DFT results

1. Sn3AlZn4SrBa (space group I212121): HSE calculated band gap 0.0 eV
2. MgZr3Ti2 intermetallic (space group P4/mmm): MS-B86bl density of states within about 0.4 eV of the Fermi level 1.090 states/eV per atom